barium silver aluminum fluoride BaAgAlF6 (P312, No. 149), under 1.5 GPa pressure; PBEsol+D3(BJ); calculated bandgap energy 2.98 eV